Calculated properties

Q: What does r2SCAN shifted to the HSE06 gap give for AlGaZnO₄ (space group Imma)?
A: The direct absorption edge (α = 1 μm⁻¹) is 5.22 eV, the theoretical onset–gap separation (E_onset − E_gap) is 0.11 eV, the direct absorption edge (α = 10 μm⁻¹) is 5.88 eV, the α_dir(589 nm) is 0.00 per μm and the ideal solar cell efficiency for a 0.5 μm thick absorber with direct absorption only is 0.0 %.

Task: estimate the r2SCAN+rVV10 shifted to the HSE06 gap result for Cu₃Se₂O₆F₂ (space group C2/m).
Answer: direct absorption edge (α = 1 μm⁻¹) 3.73 eV, theoretical onset–gap separation (E_onset − E_gap) 0.01 eV, direct absorption edge (α = 10 μm⁻¹) 3.77 eV, α_dir(589 nm) 0.00 per μm and ideal solar cell efficiency for a 0.5 μm thick absorber with direct absorption only 0.5 %